crystal & case & method & remark & electronic contribution to the mean static polarizability [Å3] \\
\hline
gaseous Hf(NCO) & name: (isocyanato)hafnium & ωB97M-V without VV10//ωB97X-D3(BJ) & not checked against measurements & 16.1 \\
gaseous MgHEt & name: ethylhydridomagnesium & ωB97M-V without VV10//ωB97X-D3(BJ) & not checked against measurements & 8.62 \\
gaseous Ru(EtCp)Me(CO)2 & name: dicarbonyl(ethylcyclopentadienyl)(methyl)ruthenium & ωB97M-V without VV10//ωB97X-D3(BJ) & not checked against measurements & 22.6 \\
gaseous Y(NH2)3 & name: triamidoyttrium & ωB97M-V without VV10//ωB97X-D3(BJ) & not checked against measurements & 10.6 \\
gaseous Mo(NtBu)Br & name: bromo(tert-butylimido)molybdenum & ωB97M-V without VV10//ωB97X-D3(BJ) & not checked against measurements & 19.6 \\
gaseous ZrH2F2 & name: difluorodihydridozirconium & ωB97M-V without VV10//ωB97X-D3(BJ) & not checked against measurements & 6.48 \\
gaseous Ir(C4H6) & name: (butadiene)iridium & ωB97M-V without VV10//ωB97X-D3(BJ) & not checked against measurements & 14.4 \\
gaseous CF2=CH & name: 2,2-difluorovinyl radical & ωB97M-V without VV10//ωB97X-D3(BJ) & not checked against measurements & 4.09 \\
gaseous WCl5(OiPr) & name: pentachloro(isopropoxo)tungsten & ωB97M-V without VV10//ωB97X-D3(BJ) & not checked against measurements & 25.5 \\
gaseous NiOF & name: fluorooxonickel & ωB97M-V without VV10//ωB97X-D3(BJ) & not checked against measurements & 4.32 \\
gaseous Cu(acac)(N2) & name: (acetylacetonato)(dinitrogen)copper & ωB97M-V without VV10//ωB97X-D3(BJ) & not checked against measurements & 16.4 \\
gaseous AsHF & name: fluorohydridoarsenic & ωB97M-V without VV10//ωB97X-D3(BJ) & not checked against measurements & 4.79 \\